We ran PET-OMat-S (machine-learned potential) on ordered PbS₀.₅Te₀.₅ [#10] and found that its cell volume per atom is 31.5 Å3/atom. We ran r2SCAN on AlAsGaN [#156] and found that its cell volume per atom is 16.6 Å3/atom.